Simulation summary

diamond cubic Si [Fd-3m], C on Si's site next to a vacancy of Si, charge -2, C1 but nearly Cs symmetry
functional: RPBE at r²SCAN's lattice
remark: the ground state's spin is unsure
mean bond length d_C–Si from the defect C to its 3 nearest Si atoms (64-atom host supercell, 1×1×1 k-mesh): 1.882 Å